DFT results

Task: estimate the r2SCAN+rVV10 shifted to the HSE06 gap result for triclinic C$_{24}$H$_{24}$N$_2$O$_2$ [P-1].
Answer: long-wavelength refractive index 1.78, electronic contribution to the dielectric constant 3.15, index of refraction at 589 nm 1.82, static electronic birefringence 0.327, birefringence Δn at 589 nm 0.371 and Abbe's number 22

Task: estimate the r2SCAN meta-GGA result for monoclinic strontium calcium iridium oxide Sr$_3$CaIr$_2$O$_9$ [P2$_1$/c].
Answer: electron occupation of the 5d subshell per iridium atom 6.3, occupied Ir 5d band center relative to the Fermi level -4.68 eV, electron occupation of the 2p subshell per oxygen atom 5.1 and occupied O 2p band center relative to the Fermi level -3.62 eV